{"formula": "Tl3VO4", "sg": "Imm2", "xc": "DD-r2SCANH with spin-orbit coupling", "excess of the least direct gap over the band gap by DD-r2SCANH [eV]": 0.25}
{"formula": "KAsH2", "sg": "C2, #5", "xc": "DD-r2SCANH with spin-orbit coupling", "excess of the least direct gap over the band gap by DD-r2SCANH [eV]": 0.00}
{"formula": "niobium selenide Nb2Se9", "sg": "P-1, #2", "xc": "DD-r2SCANH with spin-orbit coupling", "excess of the least direct gap over the band gap by DD-r2SCANH [eV]": 0.04}
{"formula": "ordered Cs0.5K0.5LaO2", "sg": "Pm, #6", "xc": "DD-r2SCANH with spin-orbit coupling", "excess of the least direct gap over the band gap by DD-r2SCANH [eV]": 0.08}
{"formula": "tetragonal double perovskite Sr2GaSbO6", "xc": "DD-r2SCANH with spin-orbit coupling", "excess of the least direct gap over the band gap by DD-r2SCANH [eV]": 0.00}
{"formula": "CsSbF6", "sg": "R-3", "xc": "DD-r2SCANH with spin-orbit coupling", "excess of the least direct gap over the band gap by DD-r2SCANH [eV]": 0.16}
{"formula": "sodium barium aluminum hydride NaBaAlH6", "sg": "F-43m, #216", "xc": "DD-r2SCANH with spin-orbit coupling", "excess of the least direct gap over the band gap by DD-r2SCANH [eV]": 0.16}
{"formula": "Tl3AsSe3", "sg": "R3m, #160", "xc": "DD-r2SCANH with spin-orbit coupling", "excess of the least direct gap over the band gap by DD-r2SCANH [eV]": 0.00}
{"formula": "beryllium vanadium oxide BeV2O6", "sg": "C2/c, #15", "xc": "DD-r2SCANH", "excess of the least direct gap over the band gap by DD-r2SCANH [eV]": 0.03}
{"formula": "cubic KTaO3", "xc": "DD-r2SCANH with spin-orbit coupling", "excess of the least direct gap over the band gap by DD-r2SCANH [eV]": 0.58}
{"formula": "CsAg2PS4", "sg": "C2/c, #15", "xc": "DD-r2SCANH with spin-orbit coupling", "excess of the least direct gap over the band gap by DD-r2SCANH [eV]": 0.25}
{"formula": "RbIBr2", "sg": "R-3m, #166", "xc": "DD-r2SCANH with spin-orbit coupling", "excess of the least direct gap over the band gap by DD-r2SCANH [eV]": 0.38}